Calculated properties

At the r2SCAN+rVV10 level, an atomically thin sheet of ZrSnTe₂S₂ (remark: doubtful: it includes the strain energy of another functional's geometry) shows an energy of mixing from ZrSnTe4 and ZrSnS4 as such sheets of 53.09 meV/atom.
At the GGA-PBEsol level, an atomically thin sheet of ZrSnTeS₃ (remark: doubtful: the cell and its end members may not have kept one structure) shows an energy of mixing from ZrSnTe4 and ZrSnS4 as such sheets of -8.001 meV/atom.